ωB97M-V//PBE0-D3(BJ) gives the gas-phase reaction Al(N(CH3)2)I2 → AlHI2 + CH3NCH2 (remark: this method missed its lab check on main-group barriers; the saddle lies below the separated products) an activation enthalpy ΔH‡ at 298 K, one step of 164.2 kJ/mol.
DFT (PBEsol) predicts that TiO₂ in the rutile structure with Al on 2 of the Ti sites and 1 O site left vacant in 8 formula units (lowest-energy configuration found, (110) film coherently strained to RuO₂, space group Cm, ideal rutile axes with a ≤ b, single domain at 0 K and constant strain) (remark: the same calculation in r2SCAN+rVV10 missed its lab check; the cell is polar, so this may be a frozen ferroelectric's response; undoped rutile TiO2 comes out much too soft) has a minimum principal static relative permittivity of 27.6, a second-largest principal static dielectric constant of 32.9 and a maximum principal static relative permittivity of 68.2.
DFT (PBEsol) gives the band of the bend of OH bonded to Si (mixed with the Si-O stretch of OH bonded to Si; motion of the slab's own bonds; the higher in wavenumber of 2 such; one mode per cell) at the reacting site before the step O-H* + SiHCl3 → O-SiHCl2* + HCl on a-SiO₂ terminated by OH at an areal density of 4.1 nm⁻² (slab model with a cell area of 1.5 nm²) (remark: not checked against measurements; one small patch, and a learned potential made the glass; less sure, as it couples to atoms that were held) an IR intensity per cell with the field normal to the surface of 76 km/mol.
HISS gives an O vacancy near the interface of SiO2 on 4H-SiC(11-20) (1.7 Å into the amorphous SiO2 from interface 2, at a site bonded to 2 Si, Fermi level at the VBM of 4H-SiC, against O2 molecules) (remark: one site in one model; not checked against measurements) a formation energy of the defect with charge q = 0 of 5.93 eV and a formation energy of the defect with charge q = -1 of 9.79 eV.
HSE06 on r2SCAN+rVV10 geometries gives a Pca2_1 HfO₂ (110) slab in vacuum (8 cation layers) (c as the polar axis, uptake of 1 HF per surface in a 36 Å² cell) (remark: not checked against measurements; sensitive to the arrangement of H) a magnitude of the vacuum-level step across the film of 0.00 eV and a change in ionization potential relative to the bare film (from the bulk VBM, averaged over both surfaces) of 1.50 eV.
transition-state theory on optB88-vdW//r2SCAN+rVV10 gives MoO2Cl2 adsorbed on Cl-passivated Si(100)-2×1 with each dimer atom bonded to one Cl (1.18 nm² periodic slab model) (remark: not checked against measurements) a log10 of the rate constant for non-dissociative desorption in s⁻¹ at 150 °C of 12.9.
HSE06 ΔSCF on r2SCAN+rVV10 geometries predicts that a C atom (in C2H5Zn; bonded to 3 H and C) of reacted ZnEt2 (split into C2H5Zn (on Ge) and C2H5 (on Ge)) on Ge(100)-p(2×2) (clean, buckled dimers) (coverage = 0.78/nm2) (remark: not checked against measurements; other products may be lower) has a core-level C 1s binding-energy shift (relative to C bonded to 3 H and C in gaseous ZnEt2) of -1.30 eV.
r2SCAN+rVV10 predicts that TiO₂ in the rutile structure with Ga on 2 of the Ti sites and 1 O site left vacant in 8 formula units (lowest-energy arrangement considered, (101) film with in-plane lattice parameters fixed to those of SnO₂, SG P1) (remark: not checked against measurements; for one orientation of the dopants) has a strain energy relative to the unstrained cell of 99.4 meV per formula unit, an average in-plane normal stress (positive in tension) of 10.6 GPa, an in-plane misfit strain from the basal lattice constant (tensile positive) of 3.64 % and an imposed in-plane lattice strain via the c-axis length (+ = tensile) of 7.64 %.
harmonic transition-state theory on RPBE//rev-vdW-DF2 predicts that the reaction Al(dmap)(CH3)2* → Al(CH3)2* + dmap* on Al-terminated θ-CuAl2(001) (dmap: 1-dimethylamino-2-propoxide) has a lg(k_fwd/s⁻¹) at 200 °C of 1.2, a lg(k_fwd/s⁻¹) at 300 °C of 3.1, a lg(k_fwd/s⁻¹) at 400 °C of 4.5, a log10 of the reverse rate constant in s⁻¹ at 300 °C, per site at unit coverages of 5.0 and a log10 of the reactive sticking coefficient at 300 °C of -14.5.
DFT (r2SCAN) predicts that Ag on Zn's site next to interstitial H in wurtzite ZnO (P63mc) (charge 0, Cs symmetry, local vibrational mode: the 4th highest of 4, mostly of atoms other than the defect's H, in a phonon gap) (remark: its lab check passed, but had no case like this) has a deuterium isotopic shift Δν in the harmonic approximation (D substituted for the defect H) of -8.4 cm^-1, a harmonic H/D frequency ratio with the defect's H replaced by D of 1.024 and a harmonic isotopic shift on replacing ¹⁶O with ¹⁸O at a site 0.98 Å from the defect's H of -16.1 cm^-1.
r2SCAN ΔSCF on r2SCAN+rVV10 geometries predicts that a surface W atom (bonded to 14 W; 3.4 Å below the surface's top heavy atom; one of 16 alike) of O-covered W(110) (0.50 ML, threefold sites, 2×1) (remark: its lab check passed, but had no case like this) has an E_B(W 4f7/2) (E_F = 0, calibrated to one experimental line) of 31.40 eV, a W 4f7/2 BE shift from the substrate signal of 0.01 eV, a W 4f7/2 XPS shift due to initial-state effects, measured from the substrate's own peak of -0.03 eV and a final-state relaxation term in BE(W 4f7/2) − BE(substrate W 4f7/2) of 0.04 eV.
scalar-relativistic LDA gives an isolated pair of neutral In and Bi atoms (lowest electronic state found, spin-unrestricted) (remark: unlike r2SCAN's) a N↑ − N↓ at 0.45 Å separation of 2, a N↑ − N↓ at 0.5 Å separation of 2, a N↑ − N↓ at 0.9 Å separation of 0.00 and a N↑ − N↓ at 2.2 Å separation of 0.00.
DFT (PBEsol) gives the Zr_In defect in cubic AsIn (#216) (q = +1) (remark: the host's gap nearly or wholly closes in this functional) a Zr self-force constant (same in all directions) of 11.5 eV/Å².
DFT (r2SCAN) gives Au₂Be (#139) (remark: not checked against measurements) a product of bulk resistivity and electron mean free path for current along a, with constant mean free path of 8.70 ×10⁻¹⁶ Ω m², a resistivity–mean free path product for transport along c, constant-λ approximation of 8.62 ×10⁻¹⁶ Ω m² and a directionally averaged resistivity–mean free path product, constant-λ approximation of 8.67 ×10⁻¹⁶ Ω m².
PBEsol ΔSCF on r2SCAN+rVV10 geometries gives a C atom (in C9H9O3Ru; bonded to O and Ru, and to 3 Ru of the surface; one of 2 alike) of the adsorbed product of the step Ru(dmbd)(CO)3 → C9H9O3Ru* + H* (Ru(dmbd)(CO)3 dissociates at a C-H bond of one of the diene's methyls; dmbd = 2,3-dimethylbutadiene) on (0001) face of ruthenium with 25% of its hcp hollows filled by oxygen in a 2×2 superstructure (coverage = 0.99/nm2) (remark: its lab check passed, but had no case like this; the product may have lower forms) an E_B(C 1s) (E_F = 0, calibrated to one experimental line) of 285.69 eV.
DFT (r2SCAN) predicts that an O atom (bonded to 1 Ga and 3 Zn; 3.89 Å from the defect) at an O vacancy holding two H (charge +2; as one H on metal and a hydroxyl; the missing O was bonded to 2 In and 2 Ga; nearest metals Ga at 1.8 Å, In at 2.0 Å, Ga at 2.4 Å, In at 2.6 Å and In at 3.7 Å) in InGaZnO₄ (amorphous, quench rate = 270 K/ps) (remark: not checked against measurements; a learned potential made the glass; without the cell's charged background, about 0.2 eV higher per unit of positive charge; with the core hole its sign may differ) has an O 1s binding energy shift in the initial-state approximation, relative to the O mean in the pristine film of 0.49 eV and a ΔE_B(O 1s, initial state) with respect to the same site in the defect-free cell of 0.12 eV.
DFT (r2SCAN) predicts that SnO2 (P42/mnm) with As on 4.17% of the Sn sites (1.1×10²¹ cm⁻³) (periodic array of neutral dopants, at the undoped r2SCAN lattice, no spin-orbit coupling) (remark: the same calculation in HSE06 missed its lab check) has an increase in the optical gap ΔE_g,opt (undoped host, rigid bands, equal electron density) of 1.486 eV, an electron optical mass (pristine host, rigid-band model, same carrier concentration) of 0.405 m_0 and a ħω_p (unscreened, undoped host in the RBA, equal electron density) of 1.98 eV.
a mean-field microkinetic model on RPBE//rev-vdW-DF2 (worse than guessing on published processes) predicts that Ir thermal ALD on Ir(111) with Ir(Me-amd)(CO)₂ as precursor, NH₃ as first co-reactant and H₂ as second co-reactant (doses: 10 Pa for 2 s then 100 Pa for 10 s then 100 Pa for 10 s, with 5 s purges, Me-amd: N,N'-dimethylacetamidinate) (remark: this model missed its lab check; the model has no sink for the precursor's carbon, so any that stays limits growth; no sign that the precursor is stable; near this end, growth that counts as self-limited may still rise with the dose) has a maximum ALD window temperature in a 50–400 °C scan of 400 °C.
r2SCAN+rVV10 predicts that the reaction N-InMe2* + NH3 → N-InMe(NH2)* + CH4 (co-reactant's ligand exchange; following N-H* + InMe3 → N-InMe2* + CH4; the grafted In is bonded to one N and two NH2 of the surface) on β-Si₃N₄(0001) surface with 6.0 NH₂/nm² and 6.0 NH/nm² (1.50 nm² simulation cell) (remark: not checked against measurements) has a binding energy before reaction (negative if bound) of -0.40 eV, an energy change on going from the separated reactants to the separated products of -0.57 eV, a best-site reaction energy including product desorption, from separated reactants to separated products (best of the sites found) of -0.70 eV, a reaction energy from separated reactants to adsorbed products, before desorption of -0.74 eV and a product desorption energy of 0.17 eV.
r2SCAN-D4//ωB97X-D3(BJ) gives the dipolar dissociation (DD) channel e⁻ + ZrClBr → Cl⁻ + [ZrBr]⁺ + e⁻ (gas phase) (remark: not checked against measurements) a 0 K thermochemical threshold energy of 8.32 eV.
hybrid DFT (HSE06) gives the N_O–V_O center in baddeleyite (O₂Zr) (charge 0, spin 1/2, on the O site with 4 Zr at a mean 2.21 Å and the O site with 3 Zr at a mean 2.09 Å, about C1 symmetry, nucleus: Zr with 5 O at 2.06 to 2.29 Å and 1 N at 2.09 Å, 3.48 Å from the atom with the most spin) a net unpaired spin inside the atomic Voronoi polyhedron of 0.187 electrons, a s-orbital spin population in the atom's PAW sphere of 0.012 electrons, a net p-electron spin within the atom's projector augmented-wave sphere of 0.004 electrons, an atomic d spin population ρ_d (PAW sphere) of 0.076 electrons and a N_f↑ − N_f↓ in the atom's PAW sphere of 0.001 electrons.
r2SCAN + Boltzmann transport with electron-phonon scattering gives L12 Al3Lu (Pm-3m) (remark: this method missed its lab check on Hall coefficients for a constant mean free path) an initial slope dρ_H/dB of the ordinary Hall resistivity at 295 K (negative if electron-like) of -2.06 ×10⁻¹⁰ m³/C and a phonon-limited μ_H(295 K) of 30 cm² V⁻¹ s⁻¹.
rev-vdW-DF2 gives the reaction Ni(CH2CHCH2)(Cp)* → Ni(CH2CHCH)(Cp)* + H* on Ni/Si-terminated NiSi(111) precovered with 2.6 Si per nm² (periodic surface cell of 1.16 square nanometres) (remark: this method missed its lab check on clean surfaces' barriers) a reaction barrier measured from the adsorbed reactant of 1.01 eV and an apparent activation barrier, referenced to the gas-phase reactant of -0.69 eV.
ωB97M-V/SMD//B3LYP-D4 with no outer waters and a literature proton hydration energy predicts that the aqueous equilibrium [SiO(OH)3]⁻ ⇌ [SiO2(OH)2]²⁻ + H⁺ (remark: this method missed its lab check; the method's mean absolute error on like measurements is 4.1 log units) has an acid dissociation constant (pKa) at 25 °C of 22.1 and a standard Gibbs free energy of reaction at 25 °C of 125.9 kJ/mol.